Computed values

[PET-MAD-S 1.6 (machine-learned potential)] Li2AgAuAs4 (space group P1, #1): mean atomic volume = 20.7 Å^3/atom
[MN15-L] Ge3Si4C3 (space group Cm, #8), at a pressure of 12 GPa: calculated energy gap = 0.00 eV
[ωB97X] C8H18N2Se4 (space group C2/m, #12): calculated Eg (direct) = 6.880 eV
[vdW-DF3-opt1] PtV2S2Se4 (space group C2/m, #12) (remark: doubtful: it includes the strain energy of another functional's geometry): ΔHf = -0.67 eV/atom